DFT results

Q: What does PET-MAD-S 1.6 (machine-learned potential) give for MgLaAu4Zn2 in R-3m?
A: The G_VRH is 23.07 GPa, the E_VRH is 63.32 GPa, the elastic tensor component C11 is 136.9 GPa, the elastic tensor component C12 is 70.54 GPa, the elastic tensor component C13 is 60.88 GPa and the elastic tensor component C33 is 100.2 GPa.

Task: estimate the EAM (force field) result for CoPtNi4 in Cmmm.
Answer: G_VRH 71.98 GPa, E_VRH 192.5 GPa, Hill-averaged Poisson ratio 0.337, vL (polycrystal) 4.940 km s⁻¹, S-wave velocity of the polycrystalline material 2.449 km s⁻¹ and ΘD (elastic) 365.0 K

Task: estimate the PET-OMat-S (machine-learned potential) result for ordered NbPdSi0.5Ge0.5 in Pmn21.
Answer: G_VRH 75.76 GPa, E_VRH 199.7 GPa, maximum zone-centre vibrational frequency of the computational cell 350.0 cm-1, mixing energy relative to NbPdSi and NbPdGe in the Pnma structure 1.603 meV atom⁻¹, Hill-averaged Poisson ratio 0.318 and vL (polycrystal) 5.683 km s⁻¹

Task: estimate the PET-MAD-S 1.6 (machine-learned potential) result for AuIn2 in I4/mcm.
Answer: G_VRH 9.81 GPa, E_VRH 27.79 GPa, elastic tensor component C11 95.39 GPa, elastic tensor component C12 43.00 GPa, elastic tensor component C13 49.45 GPa and elastic tensor component C33 53.04 GPa